First-principles data

r2SCAN+rVV10 predicts that the reaction WF6 → WF5* + F* (opening one of the surface's Si-O bonds) on methylated amorphous SiO2 (a model of SiOCH), with 2.8 Si-CH3 and 1.4 OH per nm² (1.45 nm² cell) (remark: one patch of a glass that a learned potential made; the slab may have a lower form) has a final-state (FS) bond length of the new W–O bond of 1.84 angstrom and a final-state (FS) bond length of the new F–Si bond of 1.58 angstrom.
RPBE on rescaled r2SCAN geometries gives F diffusing interstitially in Ru (ruthenium) in P6_3/mmc, hexagonal (remark: not checked against measurements; reaching this path from the most stable site may cost more) a 3D migration energy barrier E_m without zero-point correction of 0.82 eV and a migration energy E_m for three-dimensional diffusion including r2SCAN ZPE of 0.79 eV.